Calculated properties

compound, space group, functional, average nearest-neighbor distance around Ge (CN = 8) [Å]
K2Au8SnGe3, Fmm2, DFT-PBE, 2.871
PtPd3Si2Ge2, Cmc21, DFT (r2SCAN), 2.642